Simulation summary

GGA-PBEsol gives ZrS₂ (zirconium(IV) sulfide) (P2₁/c) (under biaxial strain of -0.8% in the (010) plane) a CBM effective mass of 0.57 m_0.
r²SCAN gives strontium niobium titanium oxide (Sr₂NbTiO₆) (P4/mmm) (under biaxial strain of +3% in the (001) plane) a density of states N(E) averaged over approximately EF ± 0.2 eV of 0.227 states/eV per atom, a strain energy per atom of 26.87 meV per atom and an average in-plane normal stress (+ tensile, − compressive) of 10.57 GPa.
GGA-PBEsol gives delafossite PdCrO₂ (remark: not the ground state) a magnetization M of 0.71 μB per atom.
GFN1-xTB (tight binding) gives rock-salt TiN (Fm-3m) (+4.5% shear strain between [001] and [110]) a strain energy per atom of 6.021 meV per atom and a stress in shear of 4.618 GPa.
GFN1-xTB (tight binding) predicts that indium gallium arsenide (InGa₅As₆) (R3) has an average volume per atom of 24.2 A^3/atom.
MACE-MPA-0 (machine-learned potential) predicts that CaSrHfTiO₆ (F-43m) has an average volume per atom of 13.0 A^3/atom.
MACE-MPA-0+D3(BJ) (machine-learned potential) predicts that Ga4Al4N7P (Cm) (+2.4% biaxial strain in the (010) plane, other dimensions held) has a strain energy per atom of 14.86 meV per atom and an average in-plane normal stress (+ tensile, − compressive) of 7.918 GPa.
GGA-PBEsol predicts that SnGeSe2 (P4/mmm) has a ΔHf of -0.31 eV per atom.
GGA-PBE gives tungsten vanadium oxide (WVO₄) (Cmmm) (under biaxial strain of -0.5% in the (010) plane) a density of states N(E) averaged over approximately EF ± 0.2 eV of 0.447 states/eV per atom, an electron spin polarization in an energy window around EF of 56.54 %, a max. atomic spin moment ms of 1.657 μ_B, a strain energy per atom of 1.107 meV per atom and an average in-plane normal stress (+ tensile, − compressive) of -2.918 GPa.
GGA-PBE predicts that ZrTa2NbN4 (Cmmm) (at 3 GPa) has a lattice parameter along the a axis of 6.263 Å, a cell length b of 8.879 Å, a lattice parameter c of 3.157 Å, a ρ of 11.39 g cm⁻³ and a mean nearest-neighbour distance of 2.213 Å.
r²SCAN predicts that MnCoAl2 (P4/mmm) (-2.4% biaxial strain in the (110) plane) (remark: doubtful) has a magnetization M of 0.39 μB per atom.
GGA-PBEsol predicts that ReP2 (P63/mmc) has a density of states N(E) averaged over approximately EF ± 0.2 eV of 0.450 states/eV per atom, a direction-averaged ωp of 5.711 eV, an unscreened plasma energy in the basal plane of 5.370 eV, an intraband plasma frequency ωp (E ∥ c) of 6.338 eV, a mean ρ0 × λ over crystal directions of 10.86 10⁻¹⁶ Ω m² and a (ρλ)_ab of 12.48 10⁻¹⁶ Ω m².